{"formula": "orthorhombic Ge3Pb5", "sg": "Fmm2", "xc": "r²SCAN+rVV10", "density of states within about 0.2 eV of the Fermi level [states/eV per atom]": 0.218}
{"formula": "cubic CoN", "sg": "F-43m", "xc": "BLYP", "density of states within about 0.2 eV of the Fermi level [states/eV per atom]": 0.785, "mean Fermi velocity [10⁵ m/s]": 4.672}
{"formula": "fcc W", "xc": "PBEsol+SOC", "density of states within about 0.2 eV of the Fermi level [states/eV per atom]": 0.985, "mean Fermi velocity [10⁵ m/s]": 4.823}
{"formula": "Sc4AsS4", "sg": "C2/m", "case": "+1.5% uniaxial strain along [100]", "xc": "DFT-LDA", "density of states within about 0.2 eV of the Fermi level [states/eV per atom]": 0.272}
{"formula": "tetragonal Ta8Si", "sg": "I4/mmm", "xc": "AM05", "density of states within about 0.2 eV of the Fermi level [states/eV per atom]": 0.874}
{"formula": "orthorhombic VZr2TaSi4", "sg": "Pmmm", "case": "at 12 GPa", "xc": "GGA-PBEsol", "density of states within about 0.2 eV of the Fermi level [states/eV per atom]": 0.464}
{"formula": "tetragonal Hf3V2C3N2", "sg": "I4/mmm", "case": "on the lattice of Hf3Nb2C3N2", "xc": "r2SCAN meta-GGA", "density of states within about 0.2 eV of the Fermi level [states/eV per atom]": 0.501, "shear modulus (Hill average) [GPa]": 148.7, "Young's modulus (Hill average) [GPa]": 354.6, "elastic constant C11 [GPa]": 433.7, "elastic constant C12 [GPa]": 96.26, "elastic constant C13 [GPa]": 89.84}
{"formula": "cubic InTe", "sg": "Fm-3m", "case": "-1.2% uniaxial strain along [111]", "xc": "r²SCAN-L", "density of states within about 0.2 eV of the Fermi level [states/eV per atom]": 0.523, "mean Fermi velocity [10⁵ m/s]": 8.608, "energy relative to the unstrained cell [meV/atom]": 0.209, "uniaxial stress, positive in tension [GPa]": -0.433}